DFT results

According to r²SCAN, ordered CdHf0.5Zr0.5N2 (space group Imma) (62% unlike-species pairs, Imma ordering) has a D_calc of 9.035 g cm⁻³, an average nearest-neighbor distance of 2.266 Å, an a-axis length of 6.568 Å, a unit cell dimension b of 9.380 Å and a c lattice constant of 6.570 Å.

According to HSE, TaW2Al5 (space group P4/mmm) has an E_f of -0.07 eV per atom.

At the GLLB-SC level, a 2D slab of InCl3 shows a computed E_g^dir of 6.738 eV.

At the GGA-PBEsol level, ReCo3 (space group P6_3/mmc) (in the ReIr3 lattice) shows a net magnetic moment μ of 0.53 μB/atom.

At the HSE level, Ni3C (space group P6_322) (ε_biax = +1.5% in the (10-10) plane) shows a computed bandgap energy of 0.00 eV.

According to PBEsol+DMFT, YTiPt6 (space group P4/mmm) (shear strain of +3.38% between the [110] and [001] directions) has a largest long-lived d-shell local moment in the paramagnetic state of 0.000 μ_B, a largest instantaneous d-shell magnetic moment of 1.557 μ_B and a QP mass enhancement of 1.006.

At the PET-OMAD-S (machine-learned potential) level, Cd3InTa2Pd18 (space group I4mm) shows an elastic stiffness c44 of 81.83 GPa, a VRH Poisson's ratio of 0.331, a longitudinal acoustic velocity (polycrystalline average) of 4.548 km s⁻¹, a polycrystalline transverse sound velocity of 2.286 km s⁻¹ and an elastic Debye temperature θ_D of 307.2 K.

At the HSE06+D3(BJ) level, C4MnNTe5 (space group C2/c) shows a mean density of states in a window of roughly ±0.4 eV centred on E_F of 0.251 states/eV per atom and a DOS spin polarization near E_F of -22.45 %.